Calculated properties

hybrid DFT (HSE06) run on Ti3MoC4 in R-3m finished: calculated energy band gap = 0.00 eV
GW (G0W0@r2SCAN) run on orthorhombic MoO₃ (molybdenum trioxide) in Cmcm, +2% uniaxial deformation along [100] finished: calculated energy band gap = 0.67 eV [expt.: unstrained MoO3 (α): band gap 3.0 eV (approximate, reported values vary from 2.7 to 3.2 eV)]
DFT (LDA) run on rhombohedral AlPtSr₂ in R3m, -1.2% isotropic strain within the (0001) plane finished: DOS near E_F (about ±0.2 eV) = 0.774 states/eV per atom, avg. Fermi velocity v_F = 4.226 10⁵ m/s
SOGGA run on monoclinic LiSnCl₃ (lithium tin trichloride) in Pm finished: shear sound speed (polycrystalline) = 1.352 km/s, Debye temperature Θ_D from the average sound velocity = 150.4 K